{"formula": "K2AuPO4", "sg": "P21/m", "xc": "r2SCAN", "energy offset between the first and second valence bands [eV]": 1.37}
{"formula": "ZrNb3O6", "sg": "R-3", "xc": "r2SCAN", "energy offset between the first and second valence bands [eV]": 0.35}